Simulation summary

crystal; space group; functional; result
RaCrP2O7; P-1; r2SCAN+U; "EFG tensor eigenvalue V_zz for Ra -19.0 ×10²¹ V/m²; asymmetry parameter η of the Ra EFG tensor 0.59; EFG tensor eigenvalue V_zz for Cr -1.55 ×10²¹ V/m²; asymmetry parameter η of the Cr EFG tensor 0.79; Cr NQCC (absolute value) 5.61 MHz; highest zero-field quadrupole resonance frequency of the Cr nuclei 3.09 MHz"
Ta11O2; P1; DFT-r2SCAN; "N(E_F) with SOC 0.61 per eV per atom; cohesive energy with SOC 7.41 eV atom⁻¹"